Calculated properties

MEAM (force field) predicts that Pt3Cu2 (space group R-3m) (at 8 GPa) has a lowest zone-centre optic mode frequency (negative when imaginary) of 46.79 1/cm. LDA gives Ba<sub>4</sub>AsSe<sub>2</sub>Cl (space group P2/m, monoclinic) a m<sub>e</sub>* of 0.34 m₀. PBEsol predicts that HfTeH<sub>2</sub> (space group I4mm, tetragonal) has a m<sub>e</sub>* of 0.36 m₀. mBJ predicts that Li2AcAlTe3S (space group Cm) has a theoretical band gap of 2.09 eV. PET-MAD-S 1.6+D3(BJ) (machine-learned potential) predicts that CsRbF2 (space group P4/mmm) has a formation energy of -2.87 eV per atom. GFN1-xTB (tight binding) gives the indium gallium arsenide InGa<sub>6</sub>As<sub>7</sub> (space group I-4m2, tetragonal) a C<sub>44</sub> of 31.05 GPa, a Poisson's ratio (Hill) of 0.305, an empirical-model Hv of 3.951 GPa, a speed of sound (longitudinal, polycrystalline) of 4.237 km s⁻¹, a v<sub>t</sub> (polycrystal) of 2.245 km s⁻¹ and a θ<sub>D</sub> from elastic constants of 258.4 K. PBEsol gives the rubidium sodium zinc phosphide RbNaZn<sub>2</sub>P<sub>2</sub> (space group P-3m1, trigonal) an incompressibility of 42 GPa. HSE06 gives the strontium vanadium fluoride SrVF<sub>6</sub> (space group R-3m, rhombohedral) (+2% equibiaxial strain in (11-20), other strain components zero) a lowest zone-centre optic mode frequency (negative when imaginary) of 43.24 1/cm. MACE-MPA-0+D3(BJ) (machine-learned potential) gives SrCaSc<sub>2</sub>P<sub>2</sub>O<sub>2</sub> (space group Pm, monoclinic) (remark: doubtful: it relaxed to a cell whose proportions differ from the given one's by over 8%) a volume of 21.7 Å³/atom. PBEsol predicts that FeAuF6 (space group R-3) has a C<sub>44</sub> of 20.95 GPa, a max. atomic spin moment m<sub>s</sub> of 3.463 Bohr magnetons, a Poisson's ratio (Hill) of 0.145, a speed of sound (longitudinal, polycrystalline) of 2.616 km s⁻¹, a v<sub>t</sub> (polycrystal) of 1.686 km s⁻¹ and a θ<sub>D</sub> from elastic constants of 224.8 K. LDA predicts that the cadmium nickel silicide Cd<sub>2</sub>Ni<sub>3</sub>Si (space group R-3m, rhombohedral) (remark: doubtful: it includes the strain energy of another functional's geometry) has a formation energy of -0.25 eV per atom. r²SCAN predicts that FrNaSe (space group P4/nmm) has a volume of 34.9 Å³/atom.